Si(100)-(2×1):H,OH (one OH and one H per dimer, every OH on the same side of the row) after substituting Cl for 2.5 OH per nm², A = 1.18 nm² per surface cell by r²SCAN+rVV10 (remark: from a provisional projection) => mean Cl-Si ICOHP for added chlorine bonded to 1 Si -6.94 eV, mean Cl-Si bond order (ICOBI) for added Cl bonded to 1 Si 0.87
restructured a-Si₃N₄ with NH₂ and NH groups after adsorption of 3.4 HCl molecules per nm², A = 1.16 nm² per surface cell by r²SCAN+rVV10 (remark: a rebuilt layer, which a real surface needn't reach; from a provisional projection; one patch of a glass that a learned potential made) => mean Cl-Si ICOHP for added chlorine bonded to 1 Si -7.20 eV, mean Cl-Si bond order (ICOBI) for added Cl bonded to 1 Si 0.81